compound & symmetry & case & functional & remark & result \\
\hline
CrOF$_3$ & P4$_1$, #76 & - & r²SCAN+U & - & field gradient Vzz (Cr) 6.94 ×10²¹ V/m²; field gradient's asymmetry (Cr) 0.42; quadrupole coupling size (Cr) 25.2 MHz; highest NQR line (Cr) 13.0 MHz; field gradient Vzz (O) 2.83 ×10²¹ V/m²; field gradient's asymmetry (O) 0.89 \\
Ho$_3$ScO$_6$ & R$\bar{3}$, #148 & - & r2SCAN & - & hole mass (in the ab plane) 4.5 m_e; hole mass (along c) 11 m_e \\
GdO(OH) & P2$_1$/m, #11 & - & r2SCAN & - & electron mass (along b) 0.52 m_e; electron mass (at 11° from a) 0.69 m_e; electron mass (at 11° from the normal to the ab plane) 0.79 m_e \\
Hf$_3$TaZn$_2$ & P4/mmm, #123 & - & r2SCAN & - & resistivity times mean free path along worst axis 58.6 ×10⁻¹⁶ Ω m² \\
Nb2CoRh & P4/mmm & - & r2SCAN & - & largest spin moment within a sphere 1.44 μB \\
Cs2Ca2BiSb & P4mm & - & r²SCAN+rVV10 & - & elastic constant (C11) 38.1 GPa; elastic constant (C12) 6.5 GPa; elastic constant (C13) 12.9 GPa; elastic constant (C33) 29.7 GPa; elastic constant (C44) 4.5 GPa; elastic constant (C66) 16.7 GPa \\
Ba$_2$SrRuO$_6$ & Fm$\bar{3}$m, #225 & - & r2SCAN & - & volume 15.6 Å³/atom \\
C12H20CuN12Na2O18 & P-1 & - & r²SCAN+rVV10 & - & gap slope with pressure -21.6 meV/GPa; theoretical gap slope with log volume 0.56 eV; theoretical least direct gap slope with log volume -1.64 eV; hydrostatic bulk modulus 26.2 GPa \\
Ru$_2$TaIn & P4/mmm, #123 & - & r2SCAN & - & resistivity times mean free path along worst axis 117 ×10⁻¹⁶ Ω m² \\
BaAg$_2$In$_6$ & P4/mmm, #123 & - & r2SCAN & - & formation energy -0.20 eV/atom \\
Sr2NiNpS5 & Cmc21 & - & r²SCAN shifted to the HSE06 gap & - & theoretical onset above band gap 0.05 eV; onset of direct absorption at 10 per μm 2.51 eV; direct absorption at 589 nm 2.6 per μm; efficiency of an ideal solar cell 0.5 μm thick by direct absorption 21.2 % \\
Cs3Y3HfS8 & R-3m & - & HSE06 & - & theoretical least direct gap 2.80 eV; theoretical band gap with spin-orbit coupling 2.75 eV; theoretical least direct gap with spin-orbit coupling 2.75 eV \\
hexagonal Laves phase CaMg$_2$ & - & - & r2SCAN & - & colour CIELAB (L*) 90; colour CIELAB (a*) 4; colour CIELAB (b*) 6; colour CIELAB (C*) 7 \\
Pd$_5$PbSb & P4/mmm, #123 & - & r2SCAN & - & nearest neighbours (Pd–Sb) 2.65 Å; nearest neighbours (Pd–Pb) 2.89 Å \\
Cs$_4$CuAuAs$_2$ & C2/m, #12 & - & r²SCAN+rVV10 & - & electrons per atom (filled shells, Cs 5p) 5.9; band centre from the valence band top (filled shells, Cs 5p) -10.00 eV; electrons per atom (filled shells, Cu 3d) 9.8; band centre from the valence band top (filled shells, Cu 3d) -2.08 eV; electrons per atom (filled shells, Au 5d) 9.7; band centre from the valence band top (filled shells, Au 5d) -4.00 eV \\
Hf$_6$Os$_7$Al$_{16}$ & Fm$\bar{3}$m, #225 & 189Os Mössbauer effect & r2SCAN & - & mean isomer shift against a source of ¹⁸⁹Ir -0.54 mm/s \\
La3Mg4Pt4 & Immm & - & r2SCAN & - & resistivity times mean free path along worst axis 26.3 ×10⁻¹⁶ Ω m² \\
Au$_2$Zn$_4$Ga & C2/m, #12 & - & r2SCAN & - & nearest neighbours (Au–Zn) 2.56 Å; nearest neighbours (Zn–Ga) 2.64 Å \\
CsMnZrF$_7$ & Cmcm, #63 & - & r²SCAN+U & - & electron density of states mass 8.4 m_e; effective density of conduction states at 300 K 6.1e+20 per cm³; distance to the next conduction band of its spin 0.02 eV; hole density of states mass 26 m_e; effective density of valence states at 300 K 3.3e+21 per cm³; distance to the next valence band of its spin 0.00 eV \\
Dy3Co11B4 & P6/mmm & - & r2SCAN & - & nearest neighbours (Co–B) 2.04 Å; nearest neighbours (Co–Co) 2.41 Å; nearest neighbours (Dy–Co) 2.87 Å \\
BiAsO3 & P21/m & - & r²SCAN+rVV10 & - & electron effective mass 0.64 m_e \\
LaMgPd$_4$In$_2$ & R$\bar{3}$m, #166 & - & r2SCAN & metallic, and in good metals electrons carry most of the heat & bulk over shear modulus 3.82; longitudinal sound speed 3.86 km/s; transverse sound speed 1.70 km/s; mean sound speed 1.92 km/s; Debye temperature 212 K; minimum lattice thermal conductivity 0.56 W/(m K) \\
RbKCdBr$_4$ & P2$_1$/m, #11 & - & r²SCAN+rVV10 & - & electron mass (along b) 0.42 m_e; electron mass (at 3° from c) 0.43 m_e; electron mass (at 3° from the normal to the bc plane) 0.48 m_e \\
Sc$_6$AsS$_3$ & P2$_1$/m, #11 & - & r2SCAN & - & electrons per atom (filled shells, S 3p) 4.7; band centre from the Fermi level (filled shells, S 3p) -5.42 eV \\
Sn$_2$BiSb$_2$ & R$\bar{3}$m, #166 & - & r²SCAN+rVV10 & - & electrons per atom (filled shells, Bi 6p) 2.9; band centre from the Fermi level (filled shells, Bi 6p) -3.15 eV; electrons per atom (filled shells, Sb 5s) 1.7; band centre from the Fermi level (filled shells, Sb 5s) -9.22 eV; electrons per atom (filled shells, Sb 5p) 3.3; band centre from the Fermi level (filled shells, Sb 5p) -2.95 eV \\
CuMn$_4$InSe$_8$ & F$\bar{4}$3m, #216 & - & r2SCAN & - & shear modulus 19.7 GPa; Young's modulus 53.8 GPa; Poisson ratio 0.37; density 5.50 g/cm³; hydrostatic bulk modulus 67.0 GPa; universal anisotropy index 2.0 \\
EuIr$_2$Si$_2$ & I4/mmm, #139 & - & r2SCAN & - & mean Bader basin volume (Eu) 17.3 Å³; mean Bader basin volume (Ir) 21.6 Å³; mean Bader basin volume (Si) 12.5 Å³ \\
ScHfNiCu & F$\bar{4}$3m, #216 & - & r2SCAN & - & nearest neighbours (Hf–Ni) 2.76 Å; nearest neighbours (Sc–Cu) 2.76 Å; nearest neighbours (Sc–Ni) 2.76 Å \\
Ba6NpO8 & Fm-3m & - & HSE06 & - & theoretical least direct gap 2.54 eV \\
Hf$_4$AuZnN$_2$ & P$\bar{6}$m2, #187 & - & r2SCAN & - & formation energy -1.11 eV/atom \\
C10H10N2NaO4ReS2 & P-1 & - & r²SCAN+rVV10 & - & shear modulus 8.2 GPa; Young's modulus 21.2 GPa; Poisson ratio 0.30; density 2.58 g/cm³; hydrostatic bulk modulus 17.1 GPa; universal anisotropy index 1.2 \\
Li$_2$Sc$_2$Pd$_2$PbSn & P$\bar{4}$m2, #115 & - & r2SCAN & - & electron density of states mass 4.1 m_e; effective density of conduction states at 300 K 2.1e+20 per cm³; distance to the next conduction band 0.00 eV; hole mass 0.36 m_e; hole density of states mass 2.0 m_e; effective density of valence states at 300 K 6.8e+19 per cm³ \\